Calculated properties

clean GaN(10-10) surface, surface N atom (bonded to 3 Ga, and to Cl of the adsorbate; level with the adsorbate-free surface's top heavy atom) beside reacted Cl2 (split into Cl (on N) and Cl (on Ga)), coverage 1.01 per nm²
functional: r2SCAN on r2SCAN+rVV10 geometries
remark: other products may be lower; less sure, as electrons probably drifted into a level that the hole pulls down
net Bader charge of the core-ionized nitrogen atom, core-hole charge included: -1.00 e